Simulation summary

N12 gives SnAlTiPbO6 (space group Pm) a cell volume per atom of 12.2 Å^3/atom.
PET-OMat-S (machine-learned potential) predicts that Y6Ni2Li3CuAl6 (space group P-6) has a Hill shear modulus of 29.60 GPa, an E_VRH of 76.12 GPa, a frequency of the highest optical mode at Γ in the computed cell of 391.9 cm⁻¹, a formation energy referenced to the P-62m phases of Y3NiCu2Al3 and Y3NiLi2Al3 of -0.110 meV per atom, a VRH Poisson's ratio of 0.286 and a speed of sound (longitudinal, polycrystalline) of 4.862 km s⁻¹.
MACE-MPA-0 (machine-learned potential) predicts that SnHfGe2O8 (space group Imm2) has a bulk modulus B of 185 GPa.
r²SCAN gives neutral Nb on the Ta site (14-fold site) in WNb3Ta4 (space group P4/mmm) (32 atoms/cell) a N(E) within ~0.4 eV of EF of 1.217 states/eV per atom.
PBEsol gives Hg3STe2 (space group I-4m2) a formation enthalpy of -0.13 eV/atom.
DD-PBE0 gives Re incorporated on the Ta sublattice in Ta2Ba4O9 (space group P63/m) (site fraction 1/4) (remark: doubtful: the run may have ended in a false, metastable or unconverged electronic or spin state) a calculated largest spacing between adjacent energy levels near the Fermi level of 2.372 eV and a calculated energy gap between occupied and unoccupied states of 0.000 eV.
r2SCAN+SOC predicts that a (110)-oriented AlCuPtTi surface (space group F-43m) (film thickness 10.8 Å) has a N(E) within ~0.2 eV of EF of 0.473 states/eV per atom.
PBEsol predicts that a (001)-oriented Co3FeGe surface (space group Cmcm) (film thickness 7.9 Å) has a γ_surf of 2.12 J/m^2.
HSE06 gives BaLa8Ir4 (space group C2/m) a calculated band gap of 0.00 eV.
r²SCAN gives C incorporated on the B sublattice in FeTa2B2 (space group P4/mbm) (site fraction 1/12) a substitution energy E_sub of 1.07 eV.
HSE03 gives Nb2V2C3 (space group C2/m) a calculated band gap of 0.00 eV.
HSE06 gives a (100)-oriented Hg5SeTe4 surface (space group I-4) (film thickness 20.3 Å) an ionization potential of 5.43 eV.
HISS predicts that a (001)-oriented Ti2NiO5 surface (space group Cmcm) (film thickness 9.8 Å) has a calculated band gap of 4.43 eV.
SCAN+rVV10 predicts that SnCuSbSe3 (space group P21/m) (remark: doubtful: it includes the strain energy of another functional's geometry) has a formation enthalpy of -0.22 eV/atom.
r2SCAN+D3(BJ)-ATM predicts that neutral Mg on the Ca site in MgCa4 (space group I4/m) (Ca-rich limit, 25-atom supercell) has an energy of formation of 0.24 eV.
r²SCAN gives AlFe6Si5 (space group Immm) a N(E) within ~0.4 eV of EF of 0.240 states/eV per atom.